compound & theory & remark & d(Mo)_min at the bottom of the step [Å] & Bader charge at the foot of the step [e] & unsigned Hirshfeld atomic spin moment at the foot of the step [Bohr magnetons] \\
\hline
single Hf adatom at a close-packed step of Mo(110) & r²SCAN+rVV10 & the slab's magnetism may be an artefact & 2.67 & 0.82 & 0.01 \\